DFT results

At the PET-OMat-S (machine-learned potential) level, Cs2Zn2Cl3Br3 (space group P-6m2, No. 187) ((10-10) biaxial strain, ε = -1.2%) shows an E_strain of 0.968 meV/atom and a mean in-plane stress σ∥ (positive = tensile) of -0.413 GPa.

At the PET-MAD-S 1.6 (machine-learned potential) level, Al2AsSb (space group P-4m2, No. 115) (uniaxial strain ∥ [110]: -2%) shows an E_strain of 1.838 meV/atom and a σ (uniaxial, tension positive) of -1.122 GPa.

According to PBEsol, InGa2AlO6 (space group R3, No. 146) ((0001) biaxial strain, ε = -1.2%) has an E_strain of 4.319 meV/atom and a mean in-plane stress σ∥ (positive = tensile) of -5.425 GPa.

According to PET-OMat-S (machine-learned potential), Sr2TiMnO6 (space group P4/mmm, No. 123) (uniaxial strain ∥ [100]: +2%) (remark: not the ground state) has an E_strain of 3.191 meV/atom and a σ (uniaxial, tension positive) of 4.144 GPa.

According to GFN1-xTB (tight binding), WSSe (space group P-3m1, No. 164) ((0001) biaxial strain, ε = +1.5%) has an E_strain of 5.330 meV/atom and a mean in-plane stress σ∥ (positive = tensile) of 3.093 GPa.

At the PBEsol level, Si3GeC2 (space group Cc, No. 9) ((001) biaxial strain, ε = -2.4%) shows an E_strain of 21.08 meV/atom and a mean in-plane stress σ∥ (positive = tensile) of -10.62 GPa.

At the PBE level, W2GeSi3 (space group Amm2, No. 38) (uniaxial strain ∥ [100]: +2%) shows an E_strain of 6.940 meV/atom and a σ (uniaxial, tension positive) of 7.817 GPa.

According to MACE-MPA-0 (machine-learned potential), SnSi5Ge6 (space group Cm, No. 8) (uniaxial strain ∥ [010]: -0.5%) has an E_strain of 0.170 meV/atom and a σ (uniaxial, tension positive) of -0.473 GPa.